Computed values

1. monoclinic PdNi₇Si₈ (#8), -2% biaxial strain in the (001) plane: DFT-PBEsol longest center-to-vertex distance in the Ni coordination polyhedron 2.754 angstrom, strain perpendicular to the (001) plane 2.199 %